When Sc6Ru5 in Immm, #71 is calculated with r2SCAN meta-GGA, the modulus of elasticity in shear is 37 GPa and the Young's modulus is 101 GPa.
We ran GGA-PBEsol on Y2Cd3In3 in Pmmm, #47 and found that its modulus of elasticity in shear is 39 GPa and its Young's modulus is 97 GPa.
When HfNb2Mo in Fm-3m is calculated with r2SCAN meta-GGA, the modulus of elasticity in shear is 35 GPa and the Young's modulus is 98 GPa.
When Ca13Nb3Si8O36 in P1, #1 is calculated with r2SCAN meta-GGA, the modulus of elasticity in shear is 54 GPa and the Young's modulus is 138 GPa.
When CaV3O8 in P2_1/m, #11 is calculated with r²SCAN+U, the modulus of elasticity in shear is 28 GPa and the Young's modulus is 71 GPa.
When Co9Si4B2 in I-42m, #121 is calculated with r2SCAN meta-GGA, the modulus of elasticity in shear is 121 GPa and the Young's modulus is 310 GPa.
We ran r²SCAN+rVV10 on CsDyCdTe3 in Cmcm, #63 and found that its modulus of elasticity in shear is 15 GPa and its Young's modulus is 36 GPa.
We ran r2SCAN meta-GGA on Mn6Fe2Co in P21/m and found that its modulus of elasticity in shear is 67 GPa and its Young's modulus is 164 GPa.
When RbDyCdSe3 in Cmcm, #63 is calculated with r²SCAN+rVV10, the modulus of elasticity in shear is 17 GPa and the Young's modulus is 43 GPa.
When Zr3B4 in Immm, #71 is calculated with r2SCAN meta-GGA, the modulus of elasticity in shear is 169 GPa and the Young's modulus is 395 GPa.
We ran r²SCAN+rVV10 on In4(P2S6)3 in P2_1/c, #14 and found that its modulus of elasticity in shear is 17 GPa and its Young's modulus is 43 GPa.
When Ge4Te3Se in R3m, #160 is calculated with r²SCAN+rVV10, the modulus of elasticity in shear is 26 GPa and the Young's modulus is 64 GPa.